Task: estimate the PBE0-D3(BJ) on r²SCAN+rVV10 geometries result for the reaction In-O + H2 → In-H + H-O of one molecule with one In-O bond in amorphous InGaZnO4 network (typical site, 2.18 Å In–O bond between the attacked In (bonded to 5 O) and the leaving O (bonded to 1 Ga, 1 Zn and 1 In, at 114° and 126° to the bond)) (remark: a learned potential made the glass; reducing the cations instead may be far more favourable).
Answer: computed Γ-point band gap of the cell at the transition state 3.34 eV and computed Γ-point band gap of the product supercell 3.09 eV

Q: What does r²SCAN+rVV10 give for the reaction Y-O + HBr → Y-Br + H-O of one molecule with one Y-O bond in amorphous Y2O3 (at one 2.2 Å bond picked for a low transition state, with the attacked Y bonded to 6 O, and the leaving O to 4 Y at angles of 92°, 113° and 136° to the bond) (remark: a learned potential made the glass; the molecule falls apart with no barrier)?
A: The computed Γ-point band gap of the product supercell is 4.12 eV.

Q: What does PBE0-D3(BJ) on r²SCAN+rVV10 geometries give for the reaction La-O + NH3 → La-NH2 + H-O of one molecule with one La-O bond in amorphous La2Si2O7 (at one 2.36 Å bond picked for a low transition state, with the attacked La bonded to 7 O, and the leaving O to 3 La at angles of 109° and 110° to the bond) (remark: a learned potential made the glass; the attacked bond doesn't fully break)?
A: The computed Γ-point band gap of the cell at the transition state is 6.32 eV and the computed Γ-point band gap of the product supercell is 6.20 eV.

Q: What does r²SCAN+rVV10 give for the reaction Si-O + HBr → Si-Br + H-O of one molecule with one Si-O bond in amorphous Hf2Si2O5N2 (at one 1.61 Å bond picked for a low transition state, with the attacked Si bonded to 3 O and 1 N, and the leaving O to 2 Si at an angle of 176° to the bond) (remark: a learned potential made the glass)?
A: The computed band gap at Γ of the host cell before the molecule is added is 3.23 eV and the computed Γ–Γ gap of the periodic cell at the reactant-complex geometry is 3.25 eV.

Task: estimate the PBE0-D3(BJ) on r²SCAN+rVV10 geometries result for the reaction Ca-O + H2 → Ca-H + H-O of one molecule with one Ca-O bond in amorphous CaMgSi2O6 network (one representative 2.33 Å Ca–O bond, attacked Ca bonded to 8 O, leaving O bonded to 1 Si, 1 Mg and 2 Ca at 84°, 91° and 140° to the bond) (remark: a learned potential made the glass).
Answer: computed band gap at Γ of the host cell before the molecule is added 6.69 eV, computed Γ–Γ gap of the periodic cell at the reactant-complex geometry 6.77 eV, computed Γ-point band gap of the cell at the transition state 6.18 eV and computed Γ-point band gap of the product supercell 6.18 eV

Task: estimate the PBE0-D3(BJ) on r²SCAN+rVV10 geometries result for the reaction Si-C + HBr → Si-Br + H-C of one molecule with one Si-C bond in amorphous SiOCN with 11% H (modelled as Si40O40N18C10H14) (at one 1.86 Å bond picked as typical, with the attacked Si bonded to 2 O, 1 N and 1 C, and the leaving C to 2 H and 2 Si at angles of 109°, 110° and 112° to the bond) (remark: the glass is a bond-switching model; the highest of 2 saddles; a higher saddle may lie on the way).
Answer: computed Γ-point band gap of the cell at the transition state 5.54 eV

Task: estimate the PBE0-D3(BJ) on r²SCAN+rVV10 geometries result for the reaction Se-Se + CH3OH → Se-OCH3 + H-Se of one molecule with one Se-Se bond in amorphous GeSe2 (at one 2.38 Å bond picked for a low transition state, with the attacked Se bonded to 1 Ge and 1 Se, and the leaving Se to 1 Ge and 1 Se at an angle of 96° to the bond) (remark: a learned potential made the glass; a higher saddle may lie on the way).
Answer: computed Γ-point band gap of the cell at the transition state 2.50 eV